Computed values

| Compound | Space group | Method | Result |
|---|---|---|---|
| L21 ZnCo2Ge | - | LDA | calculated band gap Eg 0.00 eV |
| PtTe2 | P-3m1 | PBE | DOS within ~0.2 eV of EF 0.421 states/eV per atom; mean Fermi speed 5.962 10⁵ m/s |